Simulation summary

Task: estimate the r2SCAN+rVV10 with HSE06 band edges result for Fm-3m MgO(100) on P-42m AgIn5Se8(001).
Answer: valence offset (film less substrate) -0.515 eV and conduction offset (film less substrate) 5.00 eV

Q: What does DFT (r2SCAN) give for Sn3Pt on amorphous ZrO2 (remark: a learned potential made the glass)?
A: The work function of the parted electrode is 4.26 eV and the unrelaxed work of separation is 0.445 J/m².

Task: estimate the r2SCAN+rVV10 result for rhombohedral Al₂O₃(01-12) with a Ca₂V₂O₇(101) overlayer, coincidence cell 2.
Answer: work of separation 1.06 J/m², shortest distance across 1.86 Å and interface dipole -1.15 eV

Q: What does a fit to the RPA's screening (on r2SCAN's bands) give for La₂ZnO₄ (space group #62)?
A: The inverse range of the screening is 1.34 Å⁻¹.

Task: estimate the r2SCAN+rVV10 result for Sn(100) on CaO(001) (rock salt structure) (remark: this method failed a lab check: a work of adhesion's change between two substrates).
Answer: work of separation 0.640 J/m², work of adhesion (at most twice the metal's surface energy) 0.642 J/m² and contact angle 85.4 degrees

Task: estimate the r2SCAN+rVV10 result for bcc W(100) with a MgAu(110) overlayer, coincidence cell 4.
Answer: work of separation 3.10 J/m², shortest distance across 2.66 Å and contact potential 0.0379 eV

Q: What does r2SCAN+rVV10 give for Pm-3m PrB6(111) on P-3m1 HfTe2(0001)?
A: The work of separation is 0.464 J/m², the shortest distance across is 3.06 Å and the contact potential is -0.905 eV.

Q: What does r2SCAN+rVV10 give for SrF₂(110) with a Pb₃O₄(100) overlayer, coincidence cell 3?
A: The work of separation is 0.502 J/m², the shortest distance across is 2.27 Å and the interface dipole is 1.59 eV.

Task: estimate the DFT (r2SCAN) result for Pd₆Cu₃Sn (space group #11).
Answer: shear modulus 40 GPa and Young's modulus 111 GPa

Task: estimate the r2SCAN+rVV10 with HSE06 band edges result for a BaHBr(001)/TiO₂(100) (P4₂/mnm) stack.
Answer: valence offset (film less substrate) 1.76 eV and conduction offset (film less substrate) 2.46 eV

Q: What does r2SCAN+rVV10 give for P-4m2 Si3Ge(112) [diamond structure (110)] on I-42d CuGaS2(110)?
A: The work of separation is 2.02 J/m², the shortest distance across is 2.22 Å and the interface dipole is 0.381 eV.

Q: What does r2SCAN+rVV10 with HSE06 band edges give for a Bi₂Te₃/InSe heterobilayer (remark: this method failed a lab check: barrier for holes)?
A: The hole barrier from the lower sheet into the upper is -0.809 eV.

Task: estimate the r2SCAN+rVV10 result for Nb₅Ge₃(101) with an In(101) overlayer.
Answer: work of separation 2.37 J/m², shortest distance across 2.82 Å and contact potential 0.213 eV

Task: estimate the r2SCAN+rVV10 result for R-3m LiCoO2(10-14) on Fd-3m C(100).
Answer: shortest distance across 1.40 Å

Task: estimate the r2SCAN+rVV10 result for R-3m CsICl2(01-12) on Pn-3m Cu2O(111).
Answer: work of separation 0.618 J/m², shortest distance across 2.14 Å and interface dipole -0.208 eV

Task: estimate the r2SCAN+rVV10 result for GaS(0001) with a Ba₃Nb₂O₈(0001) overlayer.
Answer: work of separation 0.260 J/m², shortest distance across 3.56 Å and interface dipole -0.409 eV

Q: What does DFT (r2SCAN) give for orthorhombic LaScO3 (space group Pnma)?
A: The shear modulus is 86 GPa and the Young's modulus is 221 GPa.

Q: What does r2SCAN+rVV10 give for AgInTe₂(001) with a SnF₄(001) overlayer?
A: The work of separation is 0.157 J/m², the shortest distance across is 3.09 Å and the interface dipole is 1.12 eV.

Q: What does r2SCAN+rVV10 give for ferroelectric orthorhombic ZrO₂(100) with a BaTe(100) overlayer?
A: The work of separation is 0.787 J/m², the shortest distance across is 2.81 Å and the interface dipole is -0.794 eV.

Task: estimate the r2SCAN+rVV10 with HSE06 band edges result for a NbB(010) contact to Ba₂ZrO₄(001), coincidence cell 2 (remark: this method failed a lab check: a barrier's change between two metals on one substrate).
Answer: electron barrier 0.401 eV and hole barrier 4.21 eV

Task: estimate the r2SCAN+rVV10 with HSE06 band edges result for a ScPt₃(100) contact to LiF(100), coincidence cell 2 (remark: this method failed a lab check: a barrier's change between two metals on one substrate).
Answer: electron barrier 5.09 eV and hole barrier 6.76 eV

Task: estimate the r2SCAN+rVV10 result for TiC(100) with a FeNi₃(100) overlayer.
Answer: work of separation 3.45 J/m², shortest distance across 1.99 Å and contact potential 0.305 eV

Task: estimate the r2SCAN+rVV10 with HSE06 band edges result for a Ba₂HfS₄(001)/MgSe(100) stack.
Answer: valence offset (film less substrate) -0.323 eV and conduction offset (film less substrate) -1.24 eV

Task: estimate the r2SCAN+rVV10 result for SrZnO₂(100) with a Sm₂O₂Te(101) overlayer.
Answer: work of separation 1.42 J/m², shortest distance across 1.96 Å and interface dipole -0.303 eV